First-principles data

At the the study of doping limits (r2SCAN, against HSE06's band edges) level, BaIn₂O₄ (Pnma, #62) shows a p-type Fermi-level pinning energy above the valence-band maximum of 1.01 eV and an n-type Fermi-level limit below EC of -0.26 eV. At the the study of doping limits (r2SCAN+rVV10, against HSE06's band edges) level, Sr₃Ag₂S₄ (R3̄m, #166) shows a p-type Fermi-level pinning energy above the valence-band maximum of 0.31 eV, an n-type Fermi-level limit below EC of 1.05 eV and a lower of the n-type and p-type doping limits of 0.31 eV. At the the study of doping limits (r2SCAN+rVV10, against HSE06's band edges) level, Zr₂TeS₃ (P3̄m1, #164) shows a p-type Fermi-level pinning energy above the valence-band maximum of 0.54 eV and an n-type Fermi-level limit below EC of -1.00 eV. According to the study of doping limits (r2SCAN, against HSE06's band edges), CdZn2O3 (Cmc21) has a p-type Fermi-level pinning energy above the valence-band maximum of 0.22 eV and an n-type Fermi-level limit below EC of -1.67 eV. According to the study of doping limits (r2SCAN, against HSE06's band edges), YAu3Sc2O6 (P63/mcm) has a p-type Fermi-level pinning energy above the valence-band maximum of -0.84 eV and an n-type Fermi-level limit below EC of 1.97 eV. According to the study of doping limits (r2SCAN, against HSE06's band edges), MgZn₇O₈ (P3m1, #156) has a p-type Fermi-level pinning energy above the valence-band maximum of 0.18 eV and an n-type Fermi-level limit below EC of -1.59 eV. According to the study of doping limits (r2SCAN+rVV10, against HSE06's band edges), Li₂ZnSiTe₂Se₂ (Pc, #7) has a p-type Fermi-level pinning energy above the valence-band maximum of 0.62 eV, an n-type Fermi-level limit below EC of 1.20 eV and a lower of the n-type and p-type doping limits of 0.62 eV. At the the study of doping limits (r2SCAN+rVV10, against HSE06's band edges) level, Nb₂SiTe₄ (P2₁/c, #14) shows a p-type Fermi-level pinning energy above the valence-band maximum of -1.13 eV and an n-type Fermi-level limit below EC of -0.64 eV.